Computed values

At the PET-OMat-S (machine-learned potential) level, Rh₃Te₈ in #148 (-1.5% uniaxial deformation along [11̄00]) shows an energy relative to the unstrained cell of 1.283 meV/atom and a uniaxial stress, positive in tension of -1.121 GPa.